Computed values

With RPBE, we obtain for the (0001) facet of Cu₃Li (P6₃/mmc, hexagonal) (remark: relaxed again to a volume 9% larger than its try's) a RPBE-calculated hydrogen adsorption energy ΔE_H* of -0.15 eV, an E_ads of OH (RPBE) of -0.29 eV and an E_ads(H) − E_ads(OH) (RPBE) of 0.14 eV.

Calculations on Nb₂PSe₂ (R3m, rhombohedral) with r2SCAN meta-GGA yield a heat of formation of -1.02 eV per atom.

With r2SCAN meta-GGA, we obtain for the (001) surface of TiNi2Pt (Cmcm) (no spin) a surface energy σ of 2.12 J/m^2.

With GGA-PBEsol, we obtain for Pt₃Si (Pnma, orthorhombic) a heat of formation of -0.54 eV per atom. As measured, Pt3Si (phase not stated) has a formation enthalpy of -211 kJ/mol (298 K).